Calculated properties

monoclinic Nb2TaTe6H3 (Cm, No. 8) was studied in r2SCAN+D3(BJ) (remark: doubtful), where its mean electron mass equals 0.45 m_e. Within DFT-LDA, monoclinic Pb6SSe5 (C2/m, No. 12) (remark: doubtful: the gap is so narrow that the bands may be inverted) is found to have a mean electron mass of 0.10 m_e. trigonal Zn5HgS3Se3 (P3m1, No. 156) was studied in HLE17, where its mean electron mass equals 0.20 m_e. rhombohedral RhGdH6 (R-3m, No. 166) was studied in HSE, where its mean electron mass equals 0.48 m_e. monoclinic BeCsCl3 (C2/m, No. 12) was studied in r²SCAN, where its mean electron mass equals 0.42 m_e. Within HISS, tetragonal Ti2HfPb3O9 (P4mm, No. 99) is found to have a mean electron mass of 0.86 m_e. rhombohedral MgCa4Se5 (R-3m, No. 166) was studied in GGA-PBEsol, where its mean electron mass equals 0.41 m_e. Within DFT-LDA, Ba2AlNbO6 (Fm-3m) (remark: doubtful) is found to have a mean electron mass of 0.89 m_e. monoclinic InCrCu2O4 (C2/m, No. 12) was studied in GGA-PBEsol (remark: not the ground state), where its mean electron mass equals 0.65 m_e. Within GGA-PBEsol, monoclinic NbAg2LiSe3S (Cm, No. 8) is found to have a mean electron mass of 1.13 m_e. Within mBJ, orthorhombic Pb3SnSSe2Te (Pmm2, No. 25) is found to have a mean electron mass of 0.19 m_e. Within r²SCAN, monoclinic Ca4PSbBr2 (P2/m, No. 10) (remark: doubtful) is found to have a mean electron mass of 0.48 m_e. CaSnTi2O6 (Amm2) was studied in GGA-PBEsol (remark: doubtful), where its mean electron mass equals 1.20 m_e. monoclinic La3H3I2ClBr3 (Cm, No. 8) was studied in HSE06+D3(BJ), where its mean electron mass equals 0.71 m_e. Ba2In2O5 (C2/m) was studied in r²SCAN, where its mean electron mass equals 0.33 m_e. monoclinic Bi3Pd2Fe2Zr4Sb (C2, No. 5) was studied in r²SCAN, where its mean electron mass equals 0.89 m_e. orthorhombic NaYSTe (Cmmm, No. 65) was studied in r2SCAN+D3(BJ), where its mean electron mass equals 0.37 m_e. Within r²SCAN, tetragonal GdTeF (P4/nmm, No. 129) is found to have a mean electron mass of 0.37 m_e. Zr2SSe3 (P-3m1) was studied in BEEF-vdW, where its mean electron mass equals 0.52 m_e. trigonal Cs3ClI2 (P-3m1, No. 164) was studied in r2SCAN+D4, where its mean electron mass equals 0.37 m_e. triclinic ordered CuHgGaTe0.5S2.5 (P1, No. 1) was studied in mTASK, where its mean electron mass equals 0.13 m_e. Within TASK, cubic TlAuScLi (F-43m, No. 216) is found to have a mean electron mass of 0.71 m_e. Within GGA-PBEsol, tetragonal MgRbSb (P4/nmm, No. 129) is found to have a mean electron mass of 0.28 m_e. Within DFT-LDA, tetragonal ordered Mg0.5Hg0.5SiSb2 (I-4, No. 82) is found to have a mean electron mass of 0.04 m_e.